Calculated properties

amorphous In-Ga-Zn oxide (In:Ga:Zn = 1:4:1), O atom (bonded to 1 In, 1 Ga and 1 Zn; 2.81 Å from the defect) at interstitial H (charge +1; as a hydroxyl; nearest metals Ga at 2.4 Å, Ga at 2.6 Å, In at 2.6 Å, Zn at 2.8 Å and In at 3.3 Å) | r2SCAN (remark: such values missed their lab check; a learned potential made the glass; includes a lasting rearrangement of the glass) | ¹⁷O QCC (C_Q): 4.53 MHz | electric-field-gradient (EFG) asymmetry η: 0.25
gas-phase dissociative electron attachment e⁻ + MnCp(CO)2(PH3) → MnCp(CO)(PH3)⁻ + CO | ωB97M-V//ωB97X-D3(BJ) (remark: not checked against measurements; the double hybrid and the other functionals disagree) | thermodynamic energy threshold E_thr at 0 K: 1.21 eV
a-InZnO (In:Zn = 1:2), Zn atom (neighbours O at 1.89, 2.01, 2.02 and 2.03 Å; nearest metal Zn at 2.72 Å; 2.65 Å from the defect) at an O vacancy (charge +2; the missing O was bonded to 1 In and 3 Zn; nearest metals Zn at 1.9 Å, Zn at 2.3 Å, In at 2.3 Å, Zn at 2.6 Å and Zn at 2.9 Å) | r²SCAN ΔSCF (remark: not checked against measurements; a learned potential made the glass; without the cell's charged background, about 0.2 eV higher per unit of positive charge) | Zn 2p core-level binding energy shift relative to the Zn average in the defect-free film: 0.13 eV
InGaZnO4 quenched into the amorphous state at 3 K ps⁻¹, O vacancy with one H 2.8 Å away (charge 0; as H on metal; the missing O was bonded to 1 Ga and 3 Zn; the metals nearest to the vacant site are Zn at 1.9 Å, In at 2.2 Å, Zn at 2.6 Å, Zn at 2.7 Å and Zn at 3.1 Å) | HSE06 on r²SCAN geometries (remark: not checked against measurements; a learned potential made the glass; it may ionize in a larger cell; this form is never the stable one in HSE06) | rms EPR linewidth ΔB_rms (whole pattern, In, Ga and H hyperfine structure): 184.5 mT | rms width of the whole ESR spectrum from In, Ga and H hyperfine coupling with the dominant nucleus omitted: 17.2 mT | effective fraction of the ~170-atom cell over which the spin is delocalised (participation ratio): 0.059
bare Ge(001) slab with the (2×1) reconstruction, band of the bend of GeH bonded to B and two Ge (mixed with the Ge-B stretch of BH2 bonded to two Ge; skeletal bend at GeH bonded to B and two Ge; the lower in wavenumber of 2 such; one mode per cell) at the reacting site after the step BH3(g) → BH2* + H* (at the two atoms of one dimer (bare Ge and bare Ge)), A_cell = 2.6 nm² | PBEsol (remark: other bonds also changed, which the equation doesn't show; the product may have lower forms) | harmonic normal-mode frequency: 474 cm⁻¹
polar orthorhombic Hf0.5Zr0.5O2 (space group Pca2₁), (101) epitaxial film, biaxial strain of +3%, alloy modelled by one Hf16Zr16O64 SQS, spatially uniform switching where the spacer layers turn polar and the polar layers turn into spacers | r²SCAN+rVV10 | average anion displacement relative to the cations: 0.489 Å | mean effective charge of an anion over its switching displacement: -1.91 e
HfO2 [Pca21, no. 29], yttrium–fluorine complex (Y_Hf–F_O), minimum-energy configuration at every charge state | DD-r²SCAN (remark: not checked against measurements) | defect relaxation volume in charge state +1 at EF = E_VBM: 7.3 Å³ | relaxation volume for q = +1, EF at the CBM: 9.1 Å³
HfZrO4 [Pc, no. 7], silicon–nitrogen complex (Si_Hf–N_O), polar orthorhombic phase, Hf and Zr in alternate (001) planes, charge -1, at a 4-fold site of O, C1 symmetry, local vibrational mode: the 2nd highest of 3 | HSE06 at r²SCAN's lattice (remark: its lab check passed, but had no case like this) | mode frequency (harmonic): 906 cm⁻¹